## rutile SnO2 [P42/mnm], In on Sn's site, charge 0, spin 1/2, about Cs symmetry, nucleus: Sn with 6 O at 1.99 to 2.15 Å, 2.15 Å from the atom with the most spin
PBEsol on HSE06 geometries results
remark: the isotropic part lacks core polarization
isotropic ¹¹⁹Sn hyperfine coupling a: 123 MHz
axial ¹¹⁹Sn hyperfine coupling b (A∥ = a + 2b): 2.54 MHz

## monoclinic HfO2 [P21/c], Ca on Hf's site next to Sn on Hf's site, charge -1, spin 1/2, about C1 symmetry, nucleus: Sn with 6 O at 2.00 to 2.13 Å, part of the defect, 2.0 Å from the atom with the most spin
PBEsol on HSE06 geometries results
remark: this charge is never the stable one; the isotropic part lacks core polarization
isotropic ¹¹⁹Sn hyperfine coupling a: 113 MHz
axial ¹¹⁹Sn hyperfine coupling b (A∥ = a + 2b): 3.51 MHz